Calculated properties

Formula & System & Functional & Remark & Result \\
\hline
first transition state in the aqueous cleavage of the Si-Si bond of Si(BH3⁻)(SiH3)(OH)-SiH3 (a cluster model of silicon with boron) by HF & 3 further explicit waters, etchant at 1 mol/L, direct path with no adduct; at this point: Si-F forms, Si-Si breaks and 2 H transfers & B3LYP-D4/C-PCM & - & Si-Si distance (bond to the leaving group) 3.175 Å; magnitude of the imaginary frequency 60 cm-1; Si-F distance (forming bond) 1.722 Å; angle between the forming bond and the bond to the leaving group 170 degrees \\
first transition state in the aqueous cleavage of the Si-Si bond of SiH2(OH)-SiH2PH2 (a cluster model of phosphorus-doped silicon) by OH⁻ & 3 further explicit waters, etchant at 1 mol/L, associative path; at this point: Si-O forms and 2 H transfers & B3LYP-D4/C-PCM & - & Si-Si distance (bond to the leaving group) 2.338 Å; magnitude of the imaginary frequency 126 cm-1; Si-O distance (forming bond) 2.372 Å; angle between the forming bond and the bond to the leaving group 77 degrees \\
first intermediate in the aqueous cleavage of the Si-Si bond of Si(OH)2-Si on an edge of a ten-atom cage cut from silicon and capped with H, as on a (100) face (a cluster model of silicon) by HF2⁻ & 3 further explicit waters, etchant at 1 mol/L, associative path; at this point: adduct & B3LYP-D4/C-PCM & - & Si-Si distance (bond to the leaving group) 2.465 Å; Si-F distance (new bond) 1.813 Å; angle between the new bond and the bond to the leaving group 175 degrees \\
intermediate in the aqueous cleavage of the Si-Si bond of Si(BH3⁻)(SiH3)(OH)-SiH3 (a cluster model of silicon with boron) by HF & 3 further explicit waters, etchant at 1 mol/L, direct path with no adduct; at this point: with the bond broken and a new group on the center & B3LYP-D4/C-PCM & - & Si-Si distance (bond to the leaving group) 4.288 Å; Si-F distance (new bond) 1.671 Å; angle between the new bond and the bond to the leaving group 102 degrees \\
gaseous Si(SiMe3)(OMe)3 & - & PBE0-D3(BJ) & - & Si-Si distance (centre to ligand) 2.343 Å; shortest Si-O distance (centre to ligand) 1.639 Å; longest Si-O distance (centre to ligand) 1.649 Å; intrinsic atomic orbital charge on the central Si 1.40 e; Bader charge on the central Si 2.00 e \\
first intermediate in the aqueous cleavage of the Si-Si bond of Si(SiH3)2(OH)-SiH3 (a cluster model of silicon) by F⁻ & 1 further explicit water, etchant at 1 mol/L, associative path; at this point: adduct & B3LYP-D4/C-PCM & - & Si-Si distance (bond to the leaving group) 2.341 Å; Si-F distance (new bond) 2.323 Å; angle between the new bond and the bond to the leaving group 75 degrees \\
first transition state in the aqueous oxidation of the Si-Si bond of Si(GeH3)2(OH)-SiH3 (a cluster model of SiGe) by HO2⁻ & 3 further explicit waters, etchant at 1 mol/L, multistep oxidation; at this point: Si-O forms & B3LYP-D4/C-PCM & - & Si-Si distance (bond to the leaving group) 2.344 Å; magnitude of the imaginary frequency 88 cm-1; Si-O distance (forming bond) 2.357 Å; angle between the forming bond and the bond to the leaving group 78 degrees \\
second transition state in the aqueous cleavage of the Si-Si bond of SiH2-SiH2 in the ring SiH2(SiH2)3 (a cluster model of amorphous silicon) by F⁻ & 3 further explicit waters, etchant at 1 mol/L, associative path; at this point: Si-Si breaks & B3LYP-D4/C-PCM & - & Si-Si distance (bond to the leaving group) 2.851 Å; magnitude of the imaginary frequency 107 cm-1 \\
the first intermediate in the aqueous cleavage of the Si-Si bond of Si(OH)3-SiH3 (a cluster model of silicon) by water & 3 further explicit waters, in pure water, associative path; at this point: adduct & B3LYP-D4/C-PCM & - & Si-Si distance (bond to the leaving group) 2.343 Å \\
first transition state in the aqueous oxidation of the Si-Si bond of Si(SiH3)(SnH3)(OH)-SiH3 (a cluster model of SiGeSn) by HO2⁻ & 3 further explicit waters, etchant at 1 mol/L, multistep oxidation; at this point: Si-O forms & B3LYP-D4/C-PCM & - & Si-Si distance (bond to the leaving group) 2.353 Å; magnitude of the imaginary frequency 37 cm-1 \\
transition state in the aqueous oxidation of the Si-Si bond of SiH3-SiH3 (a cluster model of silicon) by H2O2 with HCl & 3 further explicit waters, etchant at 1 mol/L, its parts already together, one-step oxidation; at this point: 2 Si-O bonds form, Si-Si breaks, O-O breaks and H transfer & B3LYP-D4/C-PCM & - & Si-Si distance (bond to the leaving group) 2.446 Å; magnitude of the imaginary frequency 623 cm-1; Si-O distance (forming bond) 2.616 Å; angle between the forming bond and the bond to the leaving group 49 degrees \\
first intermediate in the aqueous cleavage of the Si-Si bond of Si(OH)-Si under the dimer of a nine-atom cage cut from Si(100) and capped with H (a cluster model of silicon) by HF & 3 further explicit waters, etchant at 1 mol/L, associative path; at this point: adduct & B3LYP-D4/C-PCM & - & Si-Si distance (bond to the leaving group) 2.493 Å; Si-F distance (new bond) 1.829 Å; angle between the new bond and the bond to the leaving group 177 degrees \\
the first transition state in the aqueous cleavage of the Si-Si bond of Si(GeH3)(SiH3)(OH)-SiH3 (a cluster model of SiGe) by HF & 3 further explicit waters, etchant at 1 mol/L, associative path; at this point: Si-F forms and 2 H transfers & B3LYP-D4/C-PCM & - & Si-Si distance (bond to the leaving group) 2.346 Å; magnitude of the imaginary frequency 286 cm-1; Si-F distance (forming bond) 1.896 Å; angle between the forming bond and the bond to the leaving group 90 degrees \\
second transition state in the aqueous cleavage of the Si-Si bond of Si(SiH3)2(OH)-SiH3 (a cluster model of silicon) by HO2⁻ (keeping its O-O bond) & 3 further explicit waters, etchant at 1 mol/L, associative path; at this point: Si-Si breaks & B3LYP-D4/C-PCM & - & Si-Si distance (bond to the leaving group) 3.728 Å; magnitude of the imaginary frequency 37 cm-1 \\
gas-phase reaction Si(CH3)3(NHSi(CH3)3) + SiH(OSiH3)3 → Si(CH3)3(Si(OSiH3)3) + Si(CH3)3(NH2) & second reactant: a molecular model of a hydride; surface modeled: silica & ωB97X-D3(BJ) & - & Si-Si distance (new bond in the first product) 2.32 Å; Si-Si Mayer bond order (new bond in the first product) 0.89; Hirshfeld charge on the Si at the reaction site in the first product 0.30 e; H-N distance (new bond in the second product) 1.01 Å; H-N Mayer bond order (new bond in the second product) 0.95 \\
second transition state in the aqueous cleavage of the Si-Si bond of Si(OH)3-SiH3 (a cluster model of silicon) by water (helped by H3PO4) & 3 further explicit waters, etchant at 1 mol/L, associative path; at this point: Si-Si breaks and 3 H transfers & B3LYP-D4/C-PCM & - & Si-Si distance (bond to the leaving group) 3.210 Å; magnitude of the imaginary frequency 118 cm-1 \\
second transition state in the aqueous cleavage of the Si-Si bond of SiH2F-SiH3 (a cluster model of silicon) by HF2⁻ & 3 further explicit waters, etchant at 1 mol/L, associative path; at this point: Si-Si breaks & B3LYP-D4/C-PCM & - & Si-Si distance (bond to the leaving group) 3.088 Å; magnitude of the imaginary frequency 86 cm-1 \\
transition state in the aqueous cleavage of the Si-Si bond of SiH(SiH3)2-SiH3 (a cluster model of silicon) by acid hydrolysis with H3O⁺ & 3 further explicit waters, etchant at 1 mol/L, direct path with no adduct; at this point: Si-O forms, Si-Si breaks and 2 H transfers & B3LYP-D4/C-PCM & - & Si-Si distance (bond to the leaving group) 3.126 Å; magnitude of the imaginary frequency 785 cm-1; Si-O distance (forming bond) 1.845 Å; angle between the forming bond and the bond to the leaving group 178 degrees \\
second transition state in the aqueous cleavage of the Si-Si bond of SiH2(OH)-SiF3 (a cluster model of silicon) by OH⁻ & 3 further explicit waters, etchant at 1 mol/L, associative path; at this point: Si-Si breaks & B3LYP-D4/C-PCM & - & Si-Si distance (bond to the leaving group) 2.811 Å; magnitude of the imaginary frequency 66 cm-1 \\
first transition state in the aqueous oxidation of the Si-Si bond of SiH(GeH3)2-SiH3 (a cluster model of SiGe) by HO2⁻ & 3 further explicit waters, etchant at 1 mol/L, multistep oxidation; at this point: Si-O forms & B3LYP-D4/C-PCM & - & Si-Si distance (bond to the leaving group) 2.341 Å; magnitude of the imaginary frequency 53 cm-1 \\
the intermediate in the aqueous cleavage of the Si-Si bond of SiH2(OH)-SiH(SiH3)2 (a cluster model of silicon) by water & 3 further explicit waters, in pure water, direct path with no adduct; at this point: with the bond broken and a new group on the center & B3LYP-D4/C-PCM & - & Si-Si distance (bond to the leaving group) 4.903 Å \\
first intermediate in the aqueous cleavage of the Si-Si bond of SiHF2-SiH3 (a cluster model of silicon) by HF2⁻ & 3 further explicit waters, etchant at 1 mol/L, associative path; at this point: adduct & B3LYP-D4/C-PCM & - & Si-Si distance (bond to the leaving group) 2.356 Å \\
gas-phase reaction MoO2Br2 + Si(OH)3(Si(OH)3) → Mo(OSi(OH)3)2Br2 & second reactant: a molecular model of an oxygen vacancy, which is an Si-Si bond; surface modeled: silica & ωB97X-D3(BJ) & the new group bends back onto the metal, which a surface may not allow & Si-Si distance (broken bond, in the product) 4.34 Å; Si-Si Mayer bond order (broken bond, in the product) 0.00; Si-O distance (shorter new bond in the product) 1.63 Å; Si-O Mayer bond order (shorter new bond in the product) 1.11; Si-O distance (longer new bond in the product) 1.64 Å; Si-O Mayer bond order (longer new bond in the product) 1.14 \\
second transition state in the aqueous cleavage of the Si-Si bond of Si(SiH3)2(OH)-SiH3 (a cluster model of silicon) by water & 6 further explicit waters, in pure water, associative path; at this point: Si-Si breaks and H transfer & B3LYP-D4/C-PCM & - & Si-Si distance (bond to the leaving group) 2.903 Å; magnitude of the imaginary frequency 545 cm-1 \\
second intermediate in the aqueous cleavage of the Si-Si bond of SiH2-SiH2 in the ring SiH2(SiH2)3 (a cluster model of amorphous silicon) by HF & 3 further explicit waters, etchant at 1 mol/L, associative path; at this point: with the bond broken and a new group on the center & B3LYP-D4/C-PCM & - & Si-Si distance (bond to the leaving group) 4.265 Å; Si-F distance (new bond) 1.654 Å; angle between the new bond and the bond to the leaving group 76 degrees \\
second transition state in the aqueous oxidation of the Si-Si bond of Si(GeH3)(SiH3)(OH)-SiH3 (a cluster model of SiGe) by H2O2 & 3 further explicit waters, etchant at 1 mol/L, multistep oxidation; at this point: Si-O forms, Si-Si breaks, O-O breaks and 2 H transfers & B3LYP-D4/C-PCM & - & Si-Si distance (bond to the leaving group) 2.444 Å; magnitude of the imaginary frequency 356 cm-1 \\
first transition state in the aqueous cleavage of the Si-Si bond of Si(SiH3)2(OH)-SiH3 (a cluster model of silicon) by NH2O⁻ & 3 further explicit waters, etchant at 1 mol/L, associative path; at this point: Si-O forms and H transfer & B3LYP-D4/C-PCM & - & Si-Si distance (bond to the leaving group) 2.345 Å; magnitude of the imaginary frequency 100 cm-1; Si-O distance (forming bond) 2.329 Å; angle between the forming bond and the bond to the leaving group 78 degrees \\
first transition state in the aqueous oxidation of the Si-Si bond of SiF-Si across the dimer of a nine-atom cage cut from Si(100) and capped with H (a cluster model of silicon) by H2O2 & 3 further explicit waters, etchant at 1 mol/L, multistep oxidation; at this point: Si-O forms and H transfer & B3LYP-D4/C-PCM & - & Si-Si distance (bond to the leaving group) 2.394 Å; magnitude of the imaginary frequency 499 cm-1; Si-O distance (forming bond) 2.025 Å; angle between the forming bond and the bond to the leaving group 83 degrees \\
third transition state in the aqueous cleavage of the Si-Si bond of Si(OH)-Si at a corner of a ten-atom cage cut from silicon and capped with H, as on a (111) face (a cluster model of silicon) by HF2⁻ & 3 further explicit waters, etchant at 1 mol/L, associative path; at this point: 2 H transfers & B3LYP-D4/C-PCM & - & Si-Si distance (bond to the leaving group) 3.840 Å; magnitude of the imaginary frequency 894 cm-1 \\
the second transition state in the aqueous cleavage of the Si-Si bond of Si(SiH3)(OH)2-SiH3 (a cluster model of silicon) by HF with HCl & 3 further explicit waters, etchant at 1 mol/L, its parts already together, associative path; at this point: Si-Si breaks and 2 H transfers & B3LYP-D4/C-PCM & - & Si-Si distance (bond to the leaving group) 3.544 Å; magnitude of the imaginary frequency 51 cm-1 \\
the second transition state in the aqueous cleavage of the Si-Si bond of Si(OH)3-SiH3 (a cluster model of silicon) by F⁻ & 1 further explicit water, etchant at 1 mol/L, associative path; at this point: Si-Si breaks and H transfer & B3LYP-D4/C-PCM & - & Si-Si distance (bond to the leaving group) 3.284 Å; magnitude of the imaginary frequency 80 cm-1 \\
second transition state in the aqueous cleavage of the Si-Si bond of SiH2(OH)-SiH2PH2 (a cluster model of phosphorus-doped silicon) by F⁻ & 3 further explicit waters, etchant at 1 mol/L, associative path; at this point: Si-Si breaks & B3LYP-D4/C-PCM & - & Si-Si distance (bond to the leaving group) 3.039 Å; magnitude of the imaginary frequency 75 cm-1 \\